Computed values

Crystal & System & Functional & Remark & Average effective coordination number of La & Mean distance from La to its bonded neighbours [angstrom] & ⟨q_Bader⟩ of La [e] & Closest La···H contact distance [angstrom] & Mean bond-vector change far from the dopant atoms [angstrom] \\
\hline
unsupported 6-cation-layer Hf₀.₅Zr₀.₅O₂ (111) slab cleaved from the monoclinic P21/c phase & Hf and Zr in alternate planes, bare, doped with 1 La for Hf and 1 interstitial H per 49 Å² cell, dopants in the second cation layer & r2SCAN+rVV10 & not checked against measurements & 7.1 & 2.444 & 2.18 & 3.71 & 0.01 \\